Simulation summary

[r²SCAN] ordered Sc0.25Al0.75N (R3m), ε_biax = -0.75% in the (0001) plane: energy relative to the unstrained structure = 1.732 meV atom⁻¹, mean in-plane stress (negative in compression) = -3.290 GPa